First-principles data

With GFN1-xTB (tight binding), we obtain for Ga5As4Sb in #8 a lowest optical phonon frequency at Γ (imaginary shown as negative) of 36.34 cm^-1.